Computed values

Calculations on HfSnS4 (hafnium tin sulfide) (space group I212121) with SCAN (remark: doubtful: it includes the strain energy of another functional's geometry) yield an E_f of -0.96 eV/atom.

Calculations on Pb8S3Se5 (space group C2/m) with r2SCAN yield an E_f of -0.68 eV/atom.